Compound, Space group, Method, ε2^inter(3 eV), ε2^inter(5 eV)
PdPt4Y, "F-43m, No. 216", r2SCAN meta-GGA, 12, 8.3
GeLaNi2, "R-3m, No. 166", r2SCAN meta-GGA, 9.6, 6.6